Simulation summary

At the DFT-r2SCAN level, Sc4AsPS2 (space group P2/m) shows an electrons per atom (filled shells, P 3p) of 4.1, a band centre from the Fermi level (filled shells, P 3p) of -3.58 eV, an electrons per atom (filled shells, S 3p) of 4.8 and a band centre from the Fermi level (filled shells, S 3p) of -5.29 eV.